First-principles data

Q: What does TASK give for CaAu2 (space group Imma) (remark: not checked against measurements)?
A: The ρ₀λ product along a (constant mean free path approximation) is 13.6 ×10⁻¹⁶ Ω m², the resistivity–mean free path product for transport along b, constant-λ approximation is 23.3 ×10⁻¹⁶ Ω m², the product of bulk resistivity and electron mean free path for current along c, with constant mean free path is 14.6 ×10⁻¹⁶ Ω m² and the direction-averaged ρ₀λ product (constant mean free path approximation) is 16.2 ×10⁻¹⁶ Ω m².

Task: estimate the DFT-PBEsol result for the solute Mn on the (111) surface of Rh (space group Fm-3m) (unreconstructed, with the B step (close-packed, with a triangular microfacet), on the vicinal (332) surface with terraces 12.3 Å wide, one Mn per 8.0 Å of step, with Mn as an adatom on the terrace, in an fcc hollow) (remark: not checked against measurements; on a coarse k-mesh).
Answer: energy above the most favorable adatom position on the terrace 0.06 eV

Task: estimate the DFT-HSE06 result for F at the O position complexed with Si at the Hf position in ordered Hf0.5Zr0.5O2 (space group Pc) (polar orthorhombic phase, Hf and Zr in alternate (001) planes, charge 0, spin 1/2, on the O site with 2 Hf and 1 Zr at a mean 2.11 Å, about C1 symmetry, nucleus: Si with 3 O at 1.68 to 1.72 Å, part of the defect and with the most spin) (remark: this charge is never the stable one; the isotropic part lacks core polarization).
Answer: ²⁹Si a_iso -1647 MHz and ²⁹Si anisotropic HFCC A_aniso (A∥ = A_iso + 2A_aniso) -58.1 MHz

Task: estimate the LAK ΔSCF on r2SCAN geometries result for a Ga atom (neighbours O at 1.81, 1.82, 1.82 and 2.01 Å; nearest metal In at 2.85 Å; 2.9 Å from the defect) at an O vacancy (charge +2; the missing O was bonded to 1 In, 2 Ga and 1 Zn; nearest metals Zn at 2.4 Å, Ga at 2.5 Å, In at 2.8 Å, Ga at 2.9 Å and Ga at 3.5 Å) in a-InGaZnO (In:Ga:Zn = 3:2:1) (remark: not checked against measurements; a learned potential made the glass; without the cell's charged background, about 0.2 eV higher per unit of positive charge).
Answer: Ga 2p binding energy relative to the average for gallium in the defect-free film 0.55 eV

Q: What does r2SCAN on HSE06 geometries give for Ga at the Si position complexed with a C-site vacancy in 4H-SiC (4H polytype, charge 0, spin 1/2, on the hexagonal site of Si and the quasi-cubic site of C, about Cs symmetry, nucleus: Ga with 3 C at 1.98 to 2.00 Å, part of the defect, 3.11 Å from the atom with the most spin)?
A: The C_Q(⁶⁹Ga) is 75.3 MHz and the Voronoi atomic spin population ρ is 0.011 electrons.

Task: estimate the r2SCAN+rVV10 result for (001)-oriented polar orthorhombic Hf0.5Zr0.5O2 (space group Pca2_1) between short-circuited oxygen-terminated RuO2(100) electrodes (8 cation planes thick, ordered alloy, rutile RuO2 strained to fit the film, abrupt single-domain model, polarization counted from cubic fluorite, with 1/2 N added for each outermost cation at its top interface, polarized away from the top interface, at the interface that the polarization points away from) (remark: not checked against measurements; the film reconstructed here).
Answer: interfacial density of contacts between film O and electrode O atoms 1.3 per nm², d_min(film O–electrode O) 1.44 angstrom, average oxygen–oxygen contact distance between the film and the electrode 1.44 angstrom, areal density of contacts between nitrogen in the film and ruthenium in the electrode 2.5 per nm², shortest N(film)–Ru(electrode) distance 1.84 angstrom and mean contact distance d(N_film–Ru_electrode) 1.85 angstrom

Task: estimate the ωB97M-V/SMD//B3LYP-D4 result for the aqueous cleavage of the Si-Si bond of SiF3-SiH3 (a cluster model of silicon) by water (helped by H3PO4) (3 further explicit waters, etchant at 1 mol/L, associative path) (remark: this method missed its lab check).
Answer: complexation free energy at 25 °C (reactant complex minus separated reactants) 17.4 kJ/mol, ΔG(separated reactants → TS1) for Si-O formation with 2 H transfers at 25 °C 45.5 kJ/mol, G_rel of the intermediate (adduct, 25 °C, separated reactants as reference) 22.5 kJ/mol, Gibbs free energy of TS2 (Si–Si cleavage with 2 H transfers) relative to the separated reactants at 25 °C 118.5 kJ/mol and ΔG(separated reactants → product complex) at 25 °C -87.9 kJ/mol

Q: What does r2SCAN molecular dynamics give for the recoil ejection of AlCl from the surface of initially bare Al(110), then modified (added Cl: 13.3 per nm²) (kick along the outward normal to the group fragment of 1 Al and 1 Cl as a whole with ligands that it shared with its neighbours, which has 6 Al-Al and 1 Cl-Al bonds to the surface and whose Al lies 5.69 Å below the highest atom, 0.90 nm² cell at 0 K, one trajectory after a recoil of 6.039 eV, the departing fragment being the kicked atoms with any ligands that hung on them, less any that have broken away) (remark: may be off, as the trajectory didn't conserve energy well)?
A: The restoring force acting on the outgoing fragment, t = 13.57 fs is 2.49 eV/Å, the restoring force acting on the outgoing fragment, t = 27.28 fs is 3.37 eV/Å, the restoring force acting on the outgoing fragment, t = 44.15 fs is 2.78 eV/Å, the restoring force acting on the outgoing fragment, t = 63.77 fs is 1.44 eV/Å, the restoring force acting on the outgoing fragment, t = 97.7 fs is 0.87 eV/Å and the restoring force acting on the outgoing fragment, t = 140.55 fs is 0.78 eV/Å.

Task: estimate the r2SCAN+rVV10 result for the reaction Al-O-H* + Zr(NMe2)4 → Al-O-Zr(NMe2)3* + HNMe2 (next cycle's ligand exchange; following O-H* + AlMe3 → O-AlMe2* + CH4 and then O-AlMe2* + H2O → O-AlMe(OH)* + CH4 and then O-AlMe(OH)* + H2O → O-Al(OH)2* + CH4; the grafted Al is bonded to one O and one OH of the surface) on low-cristobalite SiO2(101) carrying 4.9 single (Q³) SiOH groups per 100 Å² (1.63 nm² surface cell) (remark: other bonds change too; the starting surface has a lower form).
Answer: out-of-plane dipole moment change per cell from the starting surface to the transition state (outward positive) 0.59 e Å, top of the slab's occupied states referenced to vacuum after the step once any gaseous product has left -5.18 eV, vacuum-referenced LUMO level of the slab after the step and desorption of any gaseous product -1.37 eV and change in outward dipole moment per cell from the pre-reaction to the post-reaction surface (any gaseous product removed) 0.81 e Å

Task: estimate the PBEsol on r2SCAN+rVV10 geometries result for a rutile cell of 16 TiO2 formula units in which 1 In and 1 P occupy Ti sites (lowest-energy config. found, stress = 0, SG Cm, ideal rutile axes, a ≤ b) (remark: not checked against measurements).
Answer: a-axis Born effective charge averaged over the In atoms 3.80 e, bb component of the Born effective charge tensor averaged over In sites 3.80 e, site-averaged BEC of In along c 3.92 e, a-axis Born effective charge averaged over the O atoms -2.87 e, bb component of the Born effective charge tensor averaged over O sites -2.87 e and site-averaged BEC of O along c -3.53 e

Task: estimate the rev-vdW-DF2 result for CuI* on Al-terminated θ-CuAl2(001) precovered by CH3* at 6.8 nm⁻² (1.46 nm² surface supercell) (remark: the surface itself rearranges; the layer rearranges into a higher form than its reference, and a lower one may exist).
Answer: shortest bond from adsorbate Cu to surface Cu 2.35 angstrom, shortest Cu–Al bond length between adsorbate and surface 2.58 angstrom and length of the Cu–I bond in the adsorbed state 2.42 angstrom

Task: estimate the DFT-r2SCAN result for B substituting for Si at the Σ3 (111)[1-10] symmetric tilt grain boundary in diamond-cubic Si (most stable site, charge -1, one solute atom per 1.16 nm²) (remark: no finite-size charge correction).
Answer: r_min(B–Si) measured from the solute 2.08 angstrom, Bader charge of the boron solute -1.30 e and boron solute atomic volume from Voronoi analysis 14.9 Å3